La8Rh5Co (I-4), Ag substituting for Rh (site 1 of 2), 1 in 10 by DFT (r2SCAN) => DOS near EF (about ±0.4 eV) 0.598 states/eV per atom
RuIr2 (Immm) by hybrid DFT (HSE06) => DOS near EF (about ±0.4 eV) 0.699 states/eV per atom
AlFe3Y2 (R-3m, #166), neutral O interstitial, cell size N_atoms = 24 by DFT (LDA) => DOS near EF (about ±0.4 eV) 1.072 states/eV per atom, spin polarization near the Fermi level -30.38 %, total spin moment ms of the cell 16.77 Bohr magnetons, largest local magnetic moment (spin contribution) 1.689 Bohr magnetons
Co5Ir2 (R-3m, #166), Rh incorporated on the Co sublattice (site 2 of 3), 20% Rh-doped by optB88-vdW => DOS near EF (about ±0.4 eV) 1.420 states/eV per atom, spin polarization near the Fermi level -15.32 %, total spin moment ms of the cell 6.407 Bohr magnetons, largest local magnetic moment (spin contribution) 1.514 Bohr magnetons
Ga4Au7Y3 (P-1, #2) by DFT (r2SCAN) => DOS near EF (about ±0.4 eV) 0.455 states/eV per atom
NbMoSe3Te (Pmn21) by r2SCAN+D3(BJ) => DOS near EF (about ±0.4 eV) 0.613 states/eV per atom
Mg6CrMnO8 (P4/mmm), neutral O vacancy (next to 4 Mg and 2 Mn), 32-atom cell by PBEsol+U => DOS near EF (about ±0.4 eV) 0.099 states/eV per atom, spin polarization near the Fermi level -18.00 %, total spin moment ms of the cell 17.55 Bohr magnetons, largest local magnetic moment (spin contribution) 4.499 Bohr magnetons
φ-In2Ag (I4/mcm, #140), Ir incorporated on the Ag sublattice, 1 out of 8 by HSE03 => DOS near EF (about ±0.4 eV) 0.356 states/eV per atom
La5GeSe4 (I4/m, #87), neutral vacancy on the La sublattice (next to 1 Ge and 5 Se), cell size N_atoms = 30 by OFR2 => DOS near EF (about ±0.4 eV) 0.430 states/eV per atom
Ti4N2PSb (P-6m2, #187), neutral Sb antisite on the P site, cell size N_atoms = 32 by hybrid DFT (HSE06) => DOS near EF (about ±0.4 eV) 0.363 states/eV per atom
Zr4V8W4CN7 (Fmm2) by hybrid DFT (HSE06) => DOS near EF (about ±0.4 eV) 0.340 states/eV per atom
V5S4 (I4/m), Sn substituting for V (7-fold site), 1 in 15 by hybrid DFT (HSE06) => DOS near EF (about ±0.4 eV) 0.404 states/eV per atom
AgPt2Mo9 (P2/m, #10), W incorporated on the Mo sublattice (site 2 of 4), 1 out of 18 by EV93 => DOS near EF (about ±0.4 eV) 0.799 states/eV per atom
YSi2 (P6/mmm), Re substituting for Y, 12.5% Re by DFT (r2SCAN) => DOS near EF (about ±0.4 eV) 0.379 states/eV per atom
InTa3B2 (P6_3/mmc, #194), Hf incorporated on the Ta sublattice (3-fold site), 1 out of 18 by WC => DOS near EF (about ±0.4 eV) 0.298 states/eV per atom
GeSi7C7Sn (P3m1, #156), Al incorporated on the Si sublattice (site 4 of 7), 1 out of 21 by DFT (LDA) => DOS near EF (about ±0.4 eV) 0.080 states/eV per atom
MoTiW2Te8 (P3m1, #156) by DFT (r2SCAN) => DOS near EF (about ±0.4 eV) 0.230 states/eV per atom
Co8MoNb3 (P3m1, #156), neutral vacancy on the Nb sublattice (next to 12 Co, 1 Mo and 3 Nb), cell size N_atoms = 36 by r2SCAN+rVV10 => DOS near EF (about ±0.4 eV) 1.059 states/eV per atom, spin polarization near the Fermi level -28.97 %, total spin moment ms of the cell 43.11 Bohr magnetons, largest local magnetic moment (spin contribution) 1.837 Bohr magnetons
SnW2TaS8, neutral vacancy on the S sublattice (next to 2 Sn and 1 W) in a sheet, cell size N_atoms = 36 by hybrid DFT (HSE06) => DOS near EF (about ±0.4 eV) 0.112 states/eV per atom
Ti4IrAu (P4/mmm), Pt substituting for Ir, 1 in 4 by AM05 => DOS near EF (about ±0.4 eV) 0.681 states/eV per atom
Pt2TiS2Se4 (P-3m1, #164), P incorporated on the Se sublattice (site 1 of 2), 1 out of 16 by v2-sregTM => DOS near EF (about ±0.4 eV) 0.380 states/eV per atom
Co4Cr (C2/m, #12), neutral Cr antisite on the Co site, cell size N_atoms = 30 by DFT-PBEsol (remark: doubtful: it relaxed to a cell whose proportions differ from the given one's by over 8%) => DOS near EF (about ±0.4 eV) 1.476 states/eV per atom, spin polarization near the Fermi level -12.17 %, total spin moment ms of the cell 15.15 Bohr magnetons, largest local magnetic moment (spin contribution) 1.073 Bohr magnetons
AlAuTa2 (Immm, #71), Cu incorporated on the Au sublattice, 1 out of 9 by optPBE-vdW => DOS near EF (about ±0.4 eV) 0.610 states/eV per atom
CuPdPtCo (P4mm, #99) by r2SCAN+rVV10 => DOS near EF (about ±0.4 eV) 0.719 states/eV per atom, spin polarization near the Fermi level -53.51 %, largest local magnetic moment (spin contribution) 2.222 Bohr magnetons
famatinite-type Cu3AsSe4, Te incorporated on the Se sublattice, 1 out of 16 by DFT (r2SCAN) => DOS near EF (about ±0.4 eV) 0.353 states/eV per atom
Ga2PtRu (P4/mmm, #123), neutral vacancy on the Ru sublattice, cell size N_atoms = 32 by DFT (r2SCAN) => DOS near EF (about ±0.4 eV) 0.266 states/eV per atom
Ga4PtIr3Sr2 (P-4m2, #115) by TM => DOS near EF (about ±0.4 eV) 0.376 states/eV per atom
TaW6Al (P4/mmm), Zn substituting for Al, 1 in 4 by DFT (r2SCAN) => DOS near EF (about ±0.4 eV) 0.651 states/eV per atom
Ta3MoGa2C2 (P3m1), Ge substituting for Ga (next to 6 Ga and 6 Ta), 1 in 8 by hybrid DFT (HSE06) => DOS near EF (about ±0.4 eV) 0.332 states/eV per atom
ordered Ba0.5Ca0.5PtGa (P-3m1, #164) by DFT-PBEsol => DOS near EF (about ±0.4 eV) 0.588 states/eV per atom
CoMnB2 (Pmc2_1, #26), neutral vacancy on the Mn sublattice, cell size N_atoms = 32 by hybrid DFT (HSE06) => DOS near EF (about ±0.4 eV) 0.196 states/eV per atom, spin polarization near the Fermi level 4.52 %, total spin moment ms of the cell 31.15 Bohr magnetons, largest local magnetic moment (spin contribution) 3.148 Bohr magnetons
SnGe6 (R-3m, #166), neutral vacancy on the Ge sublattice (site 3 of 6), cell size N_atoms = 42 by DFT (LDA) => DOS near EF (about ±0.4 eV) 0.174 states/eV per atom